DFT results

We ran hybrid DFT (HSE06) on Mn on Ga's site in β-Ga2O3 [C2/m] (charge +1, spin 3/2, on the Ga site with 6 O at a mean 2.00 Å, about Cs symmetry, nucleus: O with 3 Ga at 1.89 to 2.13 Å and 1 Mn at 1.92 Å, 1.92 Å from the atom with the most spin) and found that its isotropic ¹⁷O hyperfine coupling a is 1.19 MHz, its axial ¹⁷O hyperfine coupling b (A∥ = a + 2b) is 3.03 MHz, its net spin on the atom (in its Voronoi cell) is -0.028 electrons, its net s spin on the atom (in its PAW sphere) is -0.001 electrons and its net p spin on the atom (in its PAW sphere) is -0.036 electrons. We ran LC-ωPBE-D3(BJ)/SMD//B3LYP-D4 with no outer waters on the aqueous equilibrium [SiO2(OH)2]²⁻ + C2H4O2 ⇌ [SiO2(C2H3O2)(OH)]²⁻ + H2O (ligand, in any protonation state: acetate) (remark: not checked against measurements, and ωB97M-V/SMD's mean absolute error on binding constants is 8.1 log units) and found that its log10 of the equilibrium constant at 25 °C is 0.2.